Computed values

Calculations on C_O near the a-Al₂O₃/bixbyite In₂O₃(001) interface (0.4 Å from interface 1 on the amorphous Al₂O₃ side) with TASK (remark: one site in one model; a metastable level in HSE06; includes a wider rearrangement of the stack; the same calculation in HSE06 missed its lab check) yield a charge-transition level (+5/+4) above the valence band edge of bixbyite In₂O₃ of 0.35 eV, a charge-transition level (+4/+3) above the valence band edge of bixbyite In₂O₃ of 2.41 eV, a charge-transition level (+3/+2) above the valence band edge of bixbyite In₂O₃ of 1.93 eV, a charge-transition level (+2/+1) above the valence band edge of bixbyite In₂O₃ of 1.87 eV and a charge-transition level (0/-1) above the valence band edge of bixbyite In₂O₃ of 1.52 eV.